## YMoO3 [Pnma]
HSE06 results
average volume per atom: 12 Å^3/atom